Calculated properties

* Ga₄Bi₃As [P4̄3m]: r2SCAN+rVV10 formation energy -0.06 eV per atom
* TlPu(AsO₄)₂ [C2/m]: r2SCAN+U formation energy -1.80 eV per atom
* Y₂CrB₆ [Pbam]: r²SCAN formation energy -0.64 eV per atom
* Sc₃CP [Cmcm]: r²SCAN formation energy -1.05 eV per atom
* TaMoCo [Ima2]: r²SCAN formation energy -0.05 eV per atom
* NaLi₃Np₂Se₆ [C2/m]: r²SCAN formation energy -1.53 eV per atom
* Na3Mg2TcO6 [C2/m]: r²SCAN formation energy -2.18 eV per atom
* Sr₂AcGaO₅ [I4/mcm]: r²SCAN formation energy -2.97 eV per atom
* La₈Ru₃Ir [Cm]: r²SCAN formation energy -0.32 eV per atom
* TlMnSbI₆ [P312]: r2SCAN+U+rVV10 formation energy -0.57 eV per atom
* MnFeAlSi [Pmmm]: r²SCAN formation energy -0.28 eV per atom
* C₁₀H₁₁F₄N₃O₆ [C2]: r2SCAN+rVV10 formation energy -0.74 eV per atom
* Zr₃Ni₂Ga₆ [Pmmn]: r²SCAN formation energy -0.58 eV per atom
* YIrPtGe₂ [P4/nmm]: r²SCAN formation energy -0.92 eV per atom
* Zr₄IrCu [P4/mmm]: r²SCAN formation energy -0.38 eV per atom
* Y6RuCl10 [P-1]: r2SCAN+rVV10 formation energy -2.20 eV per atom
* La₂Pt₂Cu [C2/m]: r²SCAN formation energy -0.95 eV per atom
* FeNi₁₂Cu₃ [P4/mmm]: r²SCAN formation energy 0.01 eV per atom
* FrF₂ [I4/mmm]: r²SCAN formation energy -1.99 eV per atom
* CaLaPd₂Ge₄ [Amm2]: r²SCAN formation energy -0.75 eV per atom
* Ca2Pt3Ga4Sn [P-4m2]: r²SCAN formation energy -0.80 eV per atom
* Ti₈MnCu₃ [P4/mmm]: r²SCAN formation energy -0.09 eV per atom
* MgVAsO₆ [P3̄1c]: r²SCAN formation energy -2.14 eV per atom
* Tl₂CeSb₂Se₆ [C2/m]: r2SCAN+rVV10 formation energy -0.76 eV per atom